Calculated properties

* ordered CoIn$_{0.2}$Ga$_{0.8}$ [P4/mmm]: r²SCAN d$_{NN}$(Co–Ga) 2.45 Å, d$_{NN}$(Co–In) 2.71 Å
* Cs$_2$AgClF$_8$ [Immm]: r²SCAN heat of formation -1.7 eV per atom
* Fr$_6$Zn$_2$O$_5$ [Cm]: r²SCAN+rVV10 E_above_hull 17 meV/atom, ρ 7.40 g/cm3, SOC-corrected formation energy -1.359 eV per atom
* Ag2Au3Zn8 [C2/m]: r²SCAN number of electrons in occupied 4d states per Ag atom 9.8, barycentre of the filled part of the Ag 4d band referenced to the Fermi energy -5.60 eV, number of electrons in occupied 5d states per Au atom 9.8, barycentre of the filled part of the Au 5d band referenced to the Fermi energy -5.13 eV, number of electrons in occupied 3d states per Zn atom 10, barycentre of the filled part of the Zn 3d band referenced to the Fermi energy -7.83 eV
* La$_{12}$AlSi$_5$ [Immm]: r²SCAN unscreened plasma energy of the conduction electrons 1.50 eV, lowest of the three principal unscreened plasma energies 1.32 eV, energy of the lowest plasmon mode 12.16 eV, −ε′/ε″ (633 nm) 0.12, solar absorptivity of the opaque material 42 %, light transmittance τ$_v$ of a 10 nm layer 24 %
* Ti$_6$FeZn [I4/mmm]: r²SCAN shear elastic modulus 47.7 GPa, modulus of elasticity in tension 124 GPa, Poisson's ratio 0.30, ρ 5.36 g/cm3, hydrostatic bulk modulus 99.3 GPa, elastic anisotropy index Aᵁ 3.0
* BaSrZnAl [R3m]: r²SCAN+rVV10 shear elastic modulus 10.1 GPa, modulus of elasticity in tension 25.3 GPa, Poisson's ratio 0.25, ρ 3.52 g/cm3, hydrostatic bulk modulus 16.3 GPa, elastic anisotropy index Aᵁ 2.1
* AgCrTeO6 [Cc]: r²SCAN shear elastic modulus 42.5 GPa, modulus of elasticity in tension 112 GPa, Poisson's ratio 0.32, ρ 5.91 g/cm3, hydrostatic bulk modulus 90.6 GPa, elastic anisotropy index Aᵁ 1.5
* Pd$_8$AsP$_2$ [Cm]: r²SCAN number of electrons in occupied 3p states per P atom 3.4, barycentre of the filled part of the P 3p band referenced to the Fermi energy -5.59 eV
* MoCo2Ir [Cmcm]: r²SCAN absolute value of eQV_zz/h at the cobalt nucleus 20.8 MHz, Co NQR frequency ν$_{NQR}$ (highest line) 4.09 MHz
* RaSb$_2$Cl$_{12}$ [P1]: r²SCAN+rVV10 number of electrons in occupied 5s states per Sb atom 1.3, antimony 5s band centre (filled states only, valence band top at zero) -10.11 eV, number of electrons in occupied 5p states per Sb atom 2.2, number of electrons in occupied 3p states per Cl atom 5.4, chlorine 3p band centre (filled states only, valence band top at zero) -1.47 eV
* Cu$_2$Al$_5$ [C2/c]: r²SCAN heat of formation -0.1 eV per atom
* YGeSb [Cmcm]: r²SCAN principal EFG component V$_{zz}$ at the Sb site -31.9 ×10²¹ V/m², η of the EFG at Sb 0.18, absolute value of eQV_zz/h at the antimony nucleus 419 MHz, Sb NQR frequency ν$_{NQR}$ (highest line) 125 MHz
* V$_3$Mo$_2$Rh [P4/mmm]: r²SCAN intraband plasma frequency 3.80 eV, v$_F$,rms 3.28 ×10⁵ m/s, figure of merit ρ$_{0λ}$ 13.1 ×10⁻¹⁶ Ω m², minimum plasma frequency 3.35 eV, maximum plasma frequency 4.00 eV, resistivity scaling figure of merit ρλ for the best axis 11.8 ×10⁻¹⁶ Ω m²
* Mg$_3$IrZn$_8$ [R3m]: r²SCAN interband ε$_2$ at 3 eV 20, interband ε$_2$ at 5 eV 5.8
* Rb$_2$KPuF$_6$ [C2/m]: r²SCAN+U mean net atomic charge of Rb from Bader analysis 0.91 e, mean net atomic charge of K from Bader analysis 0.89 e, mean net atomic charge of Pu from Bader analysis 2.27 e, mean net atomic charge of F from Bader analysis -0.83 e